Calculated properties

SnSi2 in I-4m2, pressurized to 4 GPa by DFT (r2SCAN) -> relative volume variation -4.792 %
cadmium diarsenide in I4_122, pressurized to 1.5 GPa by DFT-PBEsol -> relative volume variation -3.108 %
magnesium metasilicate in R32, pressurized to 8 GPa by DFT (r2SCAN) -> relative volume variation -3.214 %
TaMo3Se7Te in P3m1, pressurized to 4.5 GPa by r2SCAN+D3(BJ) -> relative volume variation -7.340 %
SnGeSi4 in P3m1, pressurized to 8 GPa by DFT (r2SCAN) -> relative volume variation -8.056 %
nitrogen dioxide in Im-3, pressurized to 4 GPa by HSE06+D3 (remark: doubtful: two programs disagree under rVV10) -> relative volume variation -18.75 %
ordered Si0.125Ge0.875 in P-4m2, pressurized to 4 GPa by hybrid DFT (HSE06) -> relative volume variation -4.617 %
CdZn4Se4Te in R3m, at 0.5 GPa by DFT (r2SCAN) -> relative volume variation -0.839 %